Compound, System, Functional, Remark, "Vacuum level (VL) shift due to the adsorbate, referenced to the adsorbate-free surface [eV]"
clean m-HfO2(-111), "reacted HCl (split into Cl (on Hf) and H (on O)), surface coverage 0.76 nm⁻²", r2SCAN on r2SCAN+rVV10 geometries, other products may be lower, 0.09
hydroxylated α-Al2O3(0001) surface with 15.3 bridging OH groups per nm², "adsorbed product of the step O-H* + MoCl5 → O-MoCl4* + HCl, surface coverage 0.73 nm⁻²", r2SCAN on r2SCAN+rVV10 geometries, the product may have lower forms, 1.57